DD-PBE0 on HSE06 geometries run on diamond cubic Si, complex formed by a zinc substitutional and a zinc substitutional (ZnSi–ZnSi), charge 0, spin 1, about D3d symmetry, nucleus: Si with 4 Si at 2.36 Å, 2.36 Å from the atom with the most spin, mean of 6 alike (remark: the ground state is unsure; probably depends on the cell's size; the isotropic part lacks core polarization) finished: ²⁹Si isotropic hyperfine coupling constant = 0.53 MHz, anisotropic ²⁹Si hyperfine constant b (A∥ = a + 2b) = -0.58 MHz